Simulation summary

TaMoO4 (I41md) was studied in r2SCAN+U, where its crystallographic density Dx equals 7.85 g/cm^3 and its signed distance to the hull of all other phases (positive above) equals 11 meV per atom.
Within r2SCAN, aragonite CaCO3 is found to have a crystallographic density Dx of 2.96 g/cm^3, a signed distance to the hull of all other phases (positive above) of -223 meV per atom and a cohesive energy Ec of 6.08 eV per atom. When it is measured, the density is 2.94 g/cm³ (aragonite, specific gravity). When CaCO3 (R-3c) is measured, the cohesive energy is 2849.3 kJ/mol (298 K, enthalpy of atomisation at 298.15 K).
Pd4Ge3Te5 (R3, rhombohedral) was studied in r2SCAN+rVV10, where its crystallographic density Dx equals 8.16 g/cm^3, its cohesive energy Ec equals 3.84 eV per atom and its Fermi-level density of states equals 0.439 per eV per atom.
ScTa3Fe7Ni (P3m1) was studied in r2SCAN, where its crystallographic density Dx equals 10.52 g/cm^3, its signed distance to the hull of all other phases (positive above) equals 49 meV per atom, its cohesive energy Ec equals 5.53 eV per atom and its Fermi-level density of states equals 0.94 per eV per atom.
Within r2SCAN, TaCoSi2 (Pbam, orthorhombic) is found to have a crystallographic density Dx of 9.54 g/cm^3, a signed distance to the hull of all other phases (positive above) of 35 meV per atom, a cohesive energy Ec of 6.03 eV per atom and a Fermi-level density of states of 0.40 per eV per atom.
Within r2SCAN, Ba3YInSb4 (P63/mmc, hexagonal) is found to have a crystallographic density Dx of 5.42 g/cm^3, a signed distance to the hull of all other phases (positive above) of 285 meV per atom, a cohesive energy Ec of 3.44 eV per atom and a Fermi-level density of states of 0.54 per eV per atom.
Within r2SCAN, YMo2N5 (Pmmn, orthorhombic) is found to have a crystallographic density Dx of 5.37 g/cm^3, a signed distance to the hull of all other phases (positive above) of 86 meV per atom, a cohesive energy Ec of 5.69 eV per atom and a Fermi-level density of states of 0.01 per eV per atom.
Mg3TiO5 (R-3m, rhombohedral) was studied in r2SCAN, where its crystallographic density Dx equals 3.61 g/cm^3, its signed distance to the hull of all other phases (positive above) equals 6 meV per atom and its cohesive energy Ec equals 5.78 eV per atom.
Within r2SCAN, Pa2GeS (P63/mmc, hexagonal) is found to have a crystallographic density Dx of 10.16 g/cm^3, a signed distance to the hull of all other phases (positive above) of 118 meV per atom, a cohesive energy Ec of 5.94 eV per atom and a Fermi-level density of states of 1.28 per eV per atom.
Mn13O16(PO4)2 (I-4c2, tetragonal) was studied in r2SCAN+U, where its crystallographic density Dx equals 4.62 g/cm^3 and its signed distance to the hull of all other phases (positive above) equals 16 meV per atom.
Within r2SCAN+rVV10, Ni2Sb2Te5 (P3, trigonal) is found to have a crystallographic density Dx of 6.81 g/cm^3, a signed distance to the hull of all other phases (positive above) of 52 meV per atom, a cohesive energy Ec of 3.26 eV per atom and a Fermi-level density of states of 0.37 per eV per atom.
Within r2SCAN, TiFe (Pm-3m) is found to have a crystallographic density Dx of 6.79 g/cm^3, a signed distance to the hull of all other phases (positive above) of -49 meV per atom, a cohesive energy Ec of 4.90 eV per atom and a Fermi-level density of states of 0.19 per eV per atom. Measurements on it find a density of 6.5 g/cm³ (298 K, as-cast).
Within r2SCAN+rVV10, RuTa2O7 (Pmmm, orthorhombic) is found to have a crystallographic density Dx of 7.60 g/cm^3, a signed distance to the hull of all other phases (positive above) of 168 meV per atom and a cohesive energy Ec of 6.73 eV per atom.
Within r2SCAN, Gd2UO6 (Immm, orthorhombic) is found to have a crystallographic density Dx of 9.29 g/cm^3, a signed distance to the hull of all other phases (positive above) of -52 meV per atom and a cohesive energy Ec of 7.07 eV per atom.
Within r2SCAN, LiTaCo2B8 (Amm2) is found to have a crystallographic density Dx of 6.68 g/cm^3, a signed distance to the hull of all other phases (positive above) of 91 meV per atom, a cohesive energy Ec of 6.01 eV per atom and a Fermi-level density of states of 0.28 per eV per atom.
Y2CuHfO6 (P4/mmm, tetragonal) was studied in r2SCAN, where its crystallographic density Dx equals 6.40 g/cm^3, its signed distance to the hull of all other phases (positive above) equals 314 meV per atom, its cohesive energy Ec equals 6.49 eV per atom and its Fermi-level density of states equals 0.56 per eV per atom.